Crystal; System; Method; Remark; Net s spin on the atom (in its PAW sphere) [electrons]; Net p spin on the atom (in its PAW sphere) [electrons]
amorphous InGaZnO4; "O atom (neighbours Ga at 1.81 Å (which has 3 O), Zn at 2.06 Å (4 O), In at 2.19 Å (5 O); 2.81 Å from the defect) at an O vacancy (charge +1; the missing O was bonded to 1 In, 1 Ga and 2 Zn; nearest metals Ga at 1.8 Å, Zn at 2.1 Å, Zn at 2.1 Å, In at 2.7 Å and In at 3.2 Å)"; HSE06 on r2SCAN geometries; "a learned potential made the glass; this form is never the stable one in HSE06"; 0.007; 0.078